DFT results

* tetragonal AgAl2CuSe4 (I-42m, #121): r²SCAN+rVV10 E_form -0.69 eV/atom
* orthorhombic Bi2O6Se (Ccce, #68): r²SCAN+D4 E_form -1.15 eV/atom
* cubic Ag3O4Sb (P-43n, #218): hybrid DFT (HSE06) E_form -0.53 eV/atom
* WTaPd4 (P4/mmm): SOGGA E_form -0.22 eV/atom
* orthorhombic Ga2In2NSb3 (Pmm2, #25): PET-OMat-S (machine-learned potential) E_form 0.07 eV/atom
* cubic H6Mg2Ru (Fm-3m, #225): r²SCAN+D3(BJ) E_form -0.43 eV/atom
* orthorhombic GaRuZr (Imma, #74): r²SCAN-L (remark: doubtful: it includes the strain energy of another functional's geometry) E_form -0.52 eV/atom
* hexagonal AgCu2Ga (P-6m2, #187): DFT-LDA E_form 0.02 eV/atom